Simulation summary

SiMe4 adsorbed on Si(100)-(2×1), with one OH and one H on each dimer, and every OH on the same side of the row, molecularly adsorbed at 0.85 per nm²; r2SCAN+rVV10; shortest nonbonded distance from adsorbate C to surface H: 2.57 Å
pyrrole adsorbed on amorphous SiO2 with 4.1 Si-CH3 per nm², molecularly adsorbed at 0.69 per nm²; r2SCAN+rVV10 (remark: one small patch, and a learned potential made the glass); shortest nonbonded distance from adsorbate C to surface H: 2.69 Å
tricarbonyl(2,3-dimethylbutadiene)ruthenium adsorbed on hydroxylated α-Al2O3(0001), with 15.3 bridging OH per nm², coverage 0.73 per nm², intact; r2SCAN+rVV10; shortest nonbonded distance from adsorbate C to surface H: 2.40 Å